[r²SCAN+rVV10+SOC] orthorhombic HfPtGe₂ (space group Pmn2₁), (100) surface plane, film thickness 7.6 Å: average DOS within approximately ±0.2 eV of the Fermi level = 0.497 states/eV per atom